Computed values

Tricarbonyl(trimethylenemethane)ruthenium adsorbed on bare molybdenum(110) (1.12 nm² cell) was studied in r2SCAN+rVV10 (remark: the adsorbed molecule has a nearly broken bond), where its shortest adsorbate–surface Ru–Mo distance (Ru of the adsorbate, Mo of the surface) equals 2.58 angstrom.